Tl₃BiPo in P2₁/m, no. 11; HSE06 hybrid DFT; computed band gap with spin-orbit coupling 0.00 eV
FrNbTe3 in P63mc; r2SCAN+rVV10; computed band gap with spin-orbit coupling 0.00 eV
TiV₃Te₈ in R3̄m, no. 166; r2SCAN+rVV10; computed band gap with spin-orbit coupling 0.00 eV
Li4PtHgGe2 in P-4m2; r2SCAN meta-GGA; computed band gap with spin-orbit coupling 0.00 eV
HfPdGe in P6̄2m, no. 189; HSE06 hybrid DFT; computed band gap with spin-orbit coupling 0.00 eV
Bi8S9 in R-3m; HSE06 hybrid DFT; computed band gap with spin-orbit coupling 0.00 eV
Pt11Al5 in P2/m; r2SCAN meta-GGA; computed band gap with spin-orbit coupling 0.00 eV
Ac₂IrTe in R3̄m, no. 166; r2SCAN+rVV10; computed band gap with spin-orbit coupling 0.00 eV
Y4GeTe2Se in P2/m; HSE06 hybrid DFT; computed band gap with spin-orbit coupling 0.00 eV
YPt₂Si in Pnma, no. 62; r2SCAN meta-GGA; computed band gap with spin-orbit coupling 0.00 eV
SrMg4Au2 in P42/mnm; r2SCAN meta-GGA; computed band gap with spin-orbit coupling 0.00 eV
CoZnSb in F4̄3m, no. 216; r2SCAN meta-GGA; computed band gap with spin-orbit coupling 0.00 eV